First-principles data

Fr₂K₂OCl₂ in I4/mmm by GGA-PBEsol => electron effective mass 0.34 electron masses
ordered ZnSn₀.₅Si₀.₅Sb₂ in I4̄ by r²SCAN (remark: doubtful) => electron effective mass 0.29 electron masses
InAlS2 in C2 by GGA-PBEsol (remark: doubtful) => electron effective mass 0.38 electron masses
copper silver aluminum bromide (CuAgAl₂Br₈) in C2 by mBEEF => electron effective mass 0.44 electron masses
yttrium scandium gallium nitride (YSc₂Ga₂N₅) in R3̄m by GGA-PBEsol => electron effective mass 0.39 electron masses
ordered In₀.₂₅Ga₀.₅Al₀.₂₅Sb in I4̄ by GGA-PBEsol (remark: doubtful: the gap is so narrow that the bands may be inverted) => electron effective mass 0.02 electron masses
ordered Cs₀.₅Li₀.₅CuBr₂ in I222 by r²SCAN => electron effective mass 0.56 electron masses
MgBeZnSe3 in P3m1 by SCAN => electron effective mass 0.18 electron masses
Bi₃AsO₄F₄ in P1 by r2SCAN+D3(BJ)-ATM => electron effective mass 0.68 electron masses
ordered Mg₀.₂₅Hg₀.₅Zn₀.₂₅Te in I4̄2m by GGA-PBEsol => electron effective mass 0.04 electron masses
La₂Se₂HF in P6̄m2 by SCAN => electron effective mass 0.42 electron masses
Cs₂SnTeO₆ in R3 by GGA-PBEsol => electron effective mass 0.47 electron masses
gold tantalum telluride (Au₃TaTe₄) in P4̄3m by r²SCAN (remark: doubtful: two programs disagree under PBEsol) => electron effective mass 0.74 electron masses
titanium rhodium bismuth arsenide (Ti₂Rh₂BiAs) in P4̄m2 by r²SCAN => electron effective mass 0.72 electron masses
PbZn₃SSe₃ in P3m1 by GGA-PBEsol => electron effective mass 0.71 electron masses
SnPbAuCl7 in P1 by GGA-PBEsol (remark: doubtful) => electron effective mass 1.78 electron masses